DFT results

hexagonal WMoS4 (space group P-6m2) / PBE+D3(BJ) / ΔEf: -1.0 eV/atom
hexagonal Ag5Ba (space group P6/mmm) / PBEsol / softest optical mode frequency at q = 0 (negative if unstable): 33.46 cm-1
trigonal Hf4Se3S5 (space group P3m1) / PET-OMAD-S (machine-learned potential) (remark: doubtful: it includes the strain energy of another functional's geometry) / ΔE relative to the Cm ordered structure (58% unlike pairs): -0.525 meV per atom
tetragonal Ge2HfSnO6 (space group P4/mmm) / PBEsol (remark: without LO-TO splitting) / top zone-centre optical mode: 819 cm-1